First-principles data

We ran SevenNet-l3i5 (machine-learned potential) on a V_C[0] center (site 2 of 2) in rhombohedral Si₃C₂ (No. 166) (40-atom host supercell, Si-rich regime) and found that its formation energy is 2.2 eV. When a neutral S-on-W antisite (site 3 of 3) in TaW3S4Se4 (P3m1) (36-atom cell, from the pure elements) is calculated with DFT-PBEsol (remark: doubtful: it includes the strain energy of another functional's geometry), the formation energy is 4.8 eV. We ran DFT-PBE on a V_Nb[0] center in trigonal tantalum niobium carbide TaNbC (No. 156) (pure-element reservoirs, 27-atom supercell) and found that its formation energy is 4.8 eV. When a neutral Ga-on-Al antisite (site 2 of 2) in GaAl2Sb3 (P3m1) (24-atom cell, from the pure elements) is calculated with PET-OMat-S (machine-learned potential), the formation energy is 0.0 eV. When a neutral Sn-on-Ge antisite in GeSi2C2Sn (Cm) (36-atom cell, from the pure elements) is calculated with PET-MAD-S 1.6 (machine-learned potential), the formation energy is 1.3 eV. We ran PET-OMat-S (machine-learned potential) on a V_P[0] center (5-fold site) in orthorhombic WP₂ (tungsten diphosphide) (No. 36) (36-atom host supercell, P-rich regime) and found that its formation energy is 2.7 eV. When a V_Ni[0] center in tetragonal ruthenium palladium nickel germanide RuPd₂NiGe₂ (No. 115) (pure-element reservoirs, 24-atom supercell) is calculated with DFT (LDA) (remark: doubtful: it includes the strain energy of another functional's geometry), the formation energy is 0.3 eV. When a V_Ti[0] center in face-centered cubic titanium (pure-element reservoirs, 36-atom supercell) is calculated with GFN1-xTB (tight binding), the formation energy is 0.7 eV. As measured, Ti (P63/mmc) has a vacancy formation energy of 1.27 eV. We ran DFT-r2SCAN on a S_Se[0] center (site 2 of 2) in rhombohedral Cd₂SSe (No. 160) (pure-element reservoirs, 32-atom supercell) and found that its formation energy is -0.1 eV. When a neutral Sn vacancy in Ba3ZrSn2O9 (P4/mmm) (30-atom cell, from the pure elements) is calculated with DFT-PBEsol, the formation energy is 11.0 eV. When a V_Ge[0] center in rhombohedral Sn₃GeTe₄ (No. 160) (pure-element reservoirs, 32-atom supercell) is calculated with MACE-MPA-0 (machine-learned potential), the formation energy is 0.1 eV. When a Nᵢ[0] center in γ-silicon nitride (28-atom host supercell, Si-rich regime) is calculated with DFT-PBE, the formation energy is 8.1 eV.